intermetallic CuZn(11-20) surface (space group No. 166), 3.9 Å thick film / PBE+D3 (remark: doubtful: it includes the strain energy of another functional's geometry) / surface formation energy 1.84 J/m2
AlGa2B3N6(010) surface (space group No. 8), 12.9 Å thick film / PET-MAD-S 1.6 (machine-learned potential) (remark: doubtful: the cells may differ in a second way, such as a distortion that only some of them made, so their differences needn't come from the stated change) / surface formation energy 0.31 J/m2
intermetallic Mn3Zn2Al(110) surface (space group No. 123), 3.9 Å thick film / PBE / surface formation energy 1.61 J/m2
2H-AuAlO2(10-10) surface, 5.1 Å thick film / PBE / surface formation energy 0.75 J/m2
TiNbCN(11-20) surface (space group No. 156), 4.4 Å thick film / vdW-DF-cx (remark: doubtful: it includes the strain energy of another functional's geometry) / surface formation energy 3.05 J/m2
ordered Mg0.4Zn0.6S(11-20) surface (space group No. 160), 7.7 Å thick film / PBE+D3(BJ) (remark: doubtful: it includes the strain energy of another functional's geometry) / surface formation energy 0.68 J/m2
intermetallic MnFe3(010) surface (space group No. 65), 3.9 Å thick film / LDA (remark: doubtful: it includes the strain energy of another functional's geometry) / surface formation energy 3.02 J/m2
In5AsSb4 (space group I-4m2), (100) surface, 9.3 Å film / PBE / surface formation energy 0.35 J/m2
InGaAlAs3 (indium gallium aluminum arsenide) (space group No. 44), (010) surface plane, 4.1 Å thick film / WC (remark: doubtful: it includes the strain energy of another functional's geometry) / surface formation energy 0.57 J/m2
MoCrAl (space group I4mm), (110) surface, 4.4 Å film / PBE (remark: doubtful) / surface formation energy 2.09 J/m2
NaCuCl2 (sodium copper chloride) (space group No. 156), (11-20) surface plane, 6.1 Å thick film / PBE / surface formation energy 0.00 J/m2
chalcopyrite BeSnAs2 (space group I-42d), (110) surface, 11.9 Å film / PET-MAD-S 1.6 (machine-learned potential) / surface formation energy 0.84 J/m2
SrCdF4 (strontium cadmium fluoride) (space group No. 166), (11-20) surface plane, 4.0 Å thick film / LDA / surface formation energy 0.67 J/m2
CuPt-type GaAs0.5Sb0.5(11-20) surface, 4.2 Å thick film / optB88-vdW (remark: doubtful: it includes the strain energy of another functional's geometry) / surface formation energy 0.50 J/m2
KNaGeF6 (space group F-43m), (110) surface, 5.9 Å film / PBE / surface formation energy 0.29 J/m2
AgTaO3 (silver tantalum oxide) (space group No. 167), (11-20) surface plane, 11.0 Å thick film / MACE-MPA-0 (machine-learned potential) / surface formation energy 0.61 J/m2
TiSi (titanium silicide) (space group No. 65), (010) surface plane, 4.1 Å thick film / PBE (remark: doubtful: it includes the strain energy of another functional's geometry) / surface formation energy 1.00 J/m2
PdNi4 (space group R-3m), (10-11) surface, 6.7 Å film / MEAM (force field) / surface formation energy 1.79 J/m2
rock-salt SnSe(110) surface, 18.9 Å thick film / PET-OMat-S (machine-learned potential) / surface formation energy 0.27 J/m2
HfMoN2 (hafnium molybdenum nitride) (space group No. 187), (11-20) surface plane, 7.2 Å thick film / LDA (remark: doubtful: it includes the strain energy of another functional's geometry) / surface formation energy 1.68 J/m2
SrNi2Ge2 (strontium nickel germanide) (space group No. 139), (101) surface plane, 11.5 Å thick film / PET-OMat-S (machine-learned potential) / surface formation energy 0.92 J/m2
TiCuAl3 (space group P3m1), (11-20) surface, 8.3 Å film / PBE (remark: doubtful: it includes the strain energy of another functional's geometry) / surface formation energy 1.22 J/m2
cotunnite HfO2 (space group Pnma), (001) surface, 13.0 Å film / SevenNet-0 (machine-learned potential) / surface formation energy 0.88 J/m2
face-centered cubic Cu(110) surface, 14.2 Å thick film / PET-OMat-S (machine-learned potential) / surface formation energy 1.70 J/m2 [experimental value: Cu (Fm-3m): mean surface energy = 1.7 J/m² (approximate, solid-vapour)]